Simulation summary

Compound, System, Method, Remark, Stable charge q for EF at the VBM of orthorhombic Hf0.5Zr0.5O2 [e], Favoured charge state with the Fermi level at the conduction band edge of orthorhombic Hf0.5Zr0.5O2 [e]
O vacancy near the interface of orthorhombic Hf0.5Zr0.5O2(100) on amorphous SiO2, "depth 3.0 Å into o-Hf0.5Zr0.5O2 measured from interface 1, 2 Hf + 2 Zr coordination", r²SCAN, one site in one model; shallow levels aren't counted; a nearby site is lower; a lower state of another sort isn't counted, 2, -2